Simulation summary

Formula	Space group	Method	Formation energy [eV per atom]
Ba2TlNbO6	I4/m	DFT (r2SCAN)	-2.6
PbGe	Imm2, No. 44	DFT (PBEsol)	0.2